First-principles data

We ran r2SCAN on arsenic vacancy near the Al₂O₃/In₀.₅Ga₀.₅As(110) interface (7.1 Å into the In0.5Ga0.5As from interface 1, the upper (110) face of In0.5Ga0.5As against Al2O3, at a site bonded to 2 Ga + 2 In, Fermi level at the VBM of In0.5Ga0.5As, against grey As) (remark: one site in one model; includes a wider rearrangement of the stack; not checked against measurements) and found that its formation energy (charge -2) is 3.91 eV and its formation energy (charge -3) is 4.69 eV.

We ran HISS on an H interstitial near where Al₂SiO₅ meets the (0001) face of GaN (2.8 Å deep in amorphous Al₂SiO₅, from the N-face GaN(0001̄) interface (no. 2), bonded to 1 O (charge +1) or 1 Al (charge -1), E_F at the GaN valence-band edge, referred to H₂ molecules) (remark: one site in one model; its depth differs with its charge; not checked against measurements) and found that its formation energy (charge +1) is -2.80 eV.

We ran r2SCAN on interstitial O near the amorphous-SiO₂-on-amorphous-InGaZnO₄ interface (model 2) (depth 0.4 Å in a-SiO₂ from interface 2, 2 O bonds at charge +2, 1 Si + 2 Zn bonds at charge -2, Fermi level at the a-InGaZnO₄ valence-band maximum, referenced to O₂ molecules) (remark: one site in one model; the defect moves or rebonds away from this site; not converged with the cell's size; not checked against measurements) and found that its formation energy (charge -2) is 2.79 eV.

We ran optB88-vdW//rev-vdW-DF2 on COOH adsorbed on Mo(321) precovered with 2.4 (Cp) per nm² (1.67 nm² cell) (remark: the same calculation in rev-vdW-DF2 missed its lab check on clean surfaces; the layer has a lower arrangement that the search missed) and found that its formation energy (against H2O(g), CH4(g) and H2(g)) is 0.62 eV.

We ran HSE06 on Si_Al point defect close to the interface of amorphous Al₂O₃ on amorphous SiO₂ (0.1 Å into the amorphous Al2O3 from interface 2, at a site bonded to 4 O, Fermi level at the VBM of amorphous Al2O3, against Si and fcc Al) (remark: one site in one model; a hybrid's energy for a metal is a doubtful reference; not checked against measurements) and found that its formation energy (charge +1) is -2.38 eV and its formation energy (charge 0) is 3.18 eV.

We ran r2SCAN on interstitial O in amorphous In-Ga-Zn-O with an In:Ga:Zn atomic ratio of 2:1:2 (at a site where it rests at charge 0 as a peroxide ion, with O bonded to Zn at 2.10 Å, In at 2.20 Å, In at 2.23 Å, and O bonded to In at 2.30 Å, In at 2.41 Å, In at 2.44 Å, Fermi level at the conduction band minimum, against ½O2) (remark: a learned potential made the glass; not checked against measurements, and a related check on crystals missed; one site in one model) and found that its formation energy (charge 0) is 0.64 eV and its formation energy (charge -2) is -0.81 eV.

When an O interstitial near where Al₂O₃ meets the (0001) face of Al₀.₂₅Ga₀.₇₅N (3.8 Å into the amorphous Al2O3 from interface 1, the Ga face, (0001), of Al0.25Ga0.75N against Al2O3, bonded to 2 Al + 1 O at charge 0, bonded to 3 Al at charge -2, Fermi level at the VBM of Al0.25Ga0.75N, against O2 molecules) is calculated with r2SCAN (remark: one site in one model; not checked against measurements), the formation energy (charge 0) is 0.41 eV, the formation energy (charge -1) is 1.32 eV and the formation energy (charge -2) is 2.28 eV.

When Al(N(CH3)2)(C2H5) adsorbed on Al-terminated D023-ZrAl3(110) is calculated with RPBE//rev-vdW-DF2 (remark: the same calculation in rev-vdW-DF2 missed its lab check), the formation energy (against Al(s), CH4(g), NH3(g) and H2(g)) is 2.81 eV.

When interstitial oxygen in low-density amorphous InGaZnO₄ (5.53 g/cm³) (relative to (1/2)O₂ with E_F at the CB minimum, site whose relaxed q = 0 state is a peroxy group, bonds in Å: first O to Ga 1.94 and In 2.19, second O to Ga 2.02 and In 2.14) is calculated with HISS (remark: a learned potential made the glass; not checked against measurements, and a related check on crystals missed; one site in one model), the formation energy (charge 0) is 0.97 eV and the formation energy (charge -2) is -2.25 eV.

We ran optB88-vdW//rev-vdW-DF2 on Ni(Me-amd) adsorbed on Al-terminated Ni2Al3(10-11) (Me-amd: N,N'-dimethylacetamidinate) (remark: the same calculation in rev-vdW-DF2 missed its lab check) and found that its formation energy (against Ni(s), CH4(g), NH3(g) and H2(g)) is 1.79 eV.

When tmm adsorbed on Al/Ru-terminated RuAl(110) (tmm: trimethylenemethane) is calculated with rev-vdW-DF2 (remark: this method missed its lab check), the formation energy (against CH4(g) and H2(g)) is 2.73 eV.

We ran HISS on interstitial Cl in amorphous In-Ga-Zn-O with an In:Ga:Zn atomic ratio of 2:2:1 (at a site where it rests at charge -1 as a chloride ion, with Cl bonded to In at 2.54 Å, Fermi level at the conduction band minimum, against ½Cl2) (remark: a learned potential made the glass; not checked against measurements; one site in one model; includes a lasting rearrangement of the glass) and found that its formation energy (charge -1) is -1.87 eV.

We ran DD-PBE0 on one excess H₂O, molecular or hydrolysed into two hydroxyls, in a-GaZnO (Ga:Zn = 1:2) (at a site beside a void where it rests at charge 0 as two hydroxyls, with O bonded to Ga at 1.90 Å, Zn at 2.03 Å, Zn at 2.44 Å, and O bonded to Zn at 1.99 Å, Zn at 2.05 Å, Zn at 2.36 Å, Fermi level at the conduction band minimum, against water vapour) (remark: a learned potential made the glass; not checked against measurements, and a related check on crystals missed; without dispersion; one site in one model) and found that its formation energy (charge 0) is -0.66 eV.

We ran HSE06+D3(BJ) on interstitial hydrogen close to the interface of a-Al₂O₃ on 1L WSe₂ (4.8 Å into the amorphous Al2O3 from interface 1, bonded to 1 O at charge +1, bonded to 2 Al at charge -1, Fermi level at the VBM of monolayer WSe2, against H2 molecules) (remark: one site in one model; includes a wider rearrangement of the stack; its depth differs with its charge; not checked against measurements) and found that its formation energy (charge -1) is 2.31 eV.

When interstitial O in amorphous In-Ga-Zn-O with an In:Ga:Zn atomic ratio of 1:1:4 (site that relaxes to a peroxide ion in charge state 0, with one O bonded to Zn at 2.00 Å and In at 2.20 Å and the second O to two Zn at 1.97 and 1.99 Å, E_F = E_CBM, μ referenced to ½O₂) is calculated with HISS (remark: a learned potential made the glass; not checked against measurements, and a related check on crystals missed; one site in one model), the formation energy (charge 0) is 0.38 eV.

When surface-bound CNH on aluminum-terminated NiAl(100) is calculated with RPBE//rev-vdW-DF2 (remark: the same calculation in rev-vdW-DF2 missed its lab check), the formation energy (against CH4(g), NH3(g) and H2(g)) is 1.64 eV.

When a missing Si atom close to the HfO₂/Si(001) heterointerface (0.3 Å into the Si from interface 2, the lower (001) face of Si against HfO2, at a site bonded to 2 O + 2 Si, Fermi level at the VBM of Si, against Si) is calculated with r2SCAN (remark: one site in one model; includes a wider rearrangement of the stack; not checked against measurements), the formation energy (charge +2) is 1.49 eV, the formation energy (charge 0) is 1.29 eV and the formation energy (charge -1) is 2.28 eV.

When W(ads) on WSi₂(112) (tetragonal, Si termination, Si precoverage 14.5 nm⁻²) (1.24 nm² of surface per periodic cell) is calculated with rev-vdW-DF2 (remark: this method missed its lab check on clean surfaces; an adsorbed state may be short-lived; the search may have missed a lower arrangement of the layer), the formation energy (against W(s)) is 0.68 eV and the change in adsorption energy from the clean surface (positive if weaker) is -0.78 eV.

We ran HISS on a missing Si atom close to the Si₂N₂O/Si(001) heterointerface (0.9 Å into the Si from interface 1, at a site bonded to 2 N + 2 Si, Fermi level at the VBM of Si, against Si) (remark: one site in one model; a nearby site is lower; a lower state of another sort isn't counted; includes a wider rearrangement of the stack; the carrier is trapped on other atoms nearby; its rebonding leaves an atom further out short of a bond; not checked against measurements) and found that its formation energy (charge +1) is 4.25 eV, its formation energy (charge 0) is 4.88 eV and its formation energy (charge -1) is 6.05 eV.

When CH₃O coadsorbed with EtCp on Rh(211) (EtCp preadsorbed at 1.7 nm⁻²) (1.78 nm² of surface per periodic cell) is calculated with r2SCAN+rVV10//rev-vdW-DF2 (remark: the same calculation in rev-vdW-DF2 missed its lab check on clean surfaces; the slab's lower magnetic state isn't used), the formation energy (against CH4(g), H2O(g) and H2(g)) is 0.38 eV.

We ran HSE06 on V_Si near the Al₂O₃/4H-SiC(0001) interface (4.0 Å into the 4H-SiC from interface 2, the C face, (000-1), of 4H-SiC against Al2O3, at a site bonded to 4 C, Fermi level at the VBM of 4H-SiC, against Si) (remark: one site in one model; the defect moves or rebonds away from this site; includes a wider rearrangement of the stack; involves a charge that breaks a bond of the interface's own; not checked against measurements) and found that its formation energy (charge 0) is 6.84 eV.

When CHCC adsorbed on Al/Cu-terminated θ-CuAl2(101) is calculated with RPBE//rev-vdW-DF2 (remark: the same calculation in rev-vdW-DF2 missed its lab check; the surface itself rearranges), the formation energy (against CH4(g) and H2(g)) is 5.82 eV.

When missing O atom near the interface of amorphous La₂O₃ with amorphous SiO₂ (d = 4.4 Å from interface 1 into a-SiO₂, local coordination 2 × Si, E_F = E_V (a-La₂O₃), μ ref. O₂ molecule) is calculated with HSE06 (remark: one site in one model; not checked against measurements), the formation energy (charge 0) is 5.47 eV.

When the (1,3-cyclohexadiene)(cyclo[C(CH₂CH₂)CHCHCHCH])Ir fragment on Ir(100) (chd: 1,3-cyclohexadiene) is calculated with RPBE//rev-vdW-DF2 (remark: the same calculation in rev-vdW-DF2 missed its lab check; an adsorbate's ring lies on the surface, and has nearly left its metal; some starts fell apart, so it may be short-lived), the formation energy (against Ir(s), CH4(g) and H2(g)) is 14.03 eV.

When an O vacancy near the interface of orthorhombic Hf0.5Zr0.5O2(100) on amorphous Al2O3 (5.1 Å into the amorphous Al2O3 from interface 2, at a site bonded to 3 Al, Fermi level at the VBM of orthorhombic Hf0.5Zr0.5O2, against O2 molecules) is calculated with HISS (remark: one site in one model; not checked against measurements), the formation energy (charge +1) is 2.97 eV and the formation energy (charge 0) is 6.91 eV.

When F_O in amorphous In-Ga-Zn-O (In:Ga:Zn = 1:4:1) (O site with bonds to Ga (1.82, 1.83 Å) and Zn (2.02 Å) before defect formation, ε_F at the CBM, μ = ½E(F₂) and ½E(O₂)) is calculated with HSE06 (remark: a learned potential made the glass; not checked against measurements; one site in one model; it settled at another place or with other bonds; includes a lasting rearrangement of the glass), the formation energy (charge +1) is -0.47 eV.

We ran optB88-vdW//rev-vdW-DF2 on CHCHCHCHCHCCHCH adsorbed on Al/Cu-terminated η2-CuAl(001) (axes b < c < a) (remark: the same calculation in rev-vdW-DF2 missed its lab check) and found that its formation energy (against CH4(g) and H2(g)) is 8.74 eV.

We ran HISS on interstitial H near the interface of HfO₂/SiO₂ on Si(001) (2.8 Å into the amorphous SiO2 from interface 3, the second interface of SiO2 with HfO2, bonded to 1 O at charge +1, bonded to 1 Si at charge -1, Fermi level at the VBM of Si, against H2 molecules) (remark: one site in one model; includes a wider rearrangement of the stack; its rebonding leaves an atom further out short of a bond; not checked against measurements) and found that its formation energy (charge -1) is 1.56 eV.

We ran RPBE//rev-vdW-DF2 on H* on Al/Ir-terminated IrAl(110) with 2.9 CH₂CHCH₂* per nm² (1.02 nm² of surface per periodic cell) (remark: the same calculation in rev-vdW-DF2 missed its lab check on clean surfaces) and found that its formation energy (against H2(g)) is -0.53 eV and its change in adsorption energy from the clean surface (positive if weaker) is -0.01 eV.

We ran RPBE//rev-vdW-DF2 on CHC* on Si-terminated NbSi₂(101̄2) precovered with 11.7 Si*/nm² (1.53 nm² of surface per periodic cell) (remark: the same calculation in rev-vdW-DF2 missed its lab check on clean surfaces; the surface itself rearranges; the layer has a lower arrangement that the search missed) and found that its formation energy (against CH4(g) and H2(g)) is 3.78 eV and its change in adsorption energy from the clean surface (positive if weaker) is 1.00 eV.

We ran HISS on one N atom replacing one O atom in amorphous In-Zn oxide (In:Zn atomic ratio 5:1) (at an O site with original In–O bond lengths of 2.04, 2.07 and 2.11 Å, E_F at the CBM, referenced to ½N₂ and ½O₂) (remark: a learned potential made the glass; not checked against measurements, and a related check on crystals missed; one site in one model; includes a lasting rearrangement of the glass) and found that its formation energy (charge -1) is 4.89 eV.

We ran rev-vdW-DF2 on atomic Al adsorbed on Al-terminated Al3Ti(110) precovered with 17.1 Al per nm² (1.4 nm² of surface per periodic cell) (remark: this method missed its lab check on clean surfaces; the surface itself rearranges; the layer rearranges into a higher form than its reference, and a lower one may exist) and found that its formation energy (against Al(s)) is 0.24 eV and its change in adsorption energy from the clean surface (positive if weaker) is 0.21 eV.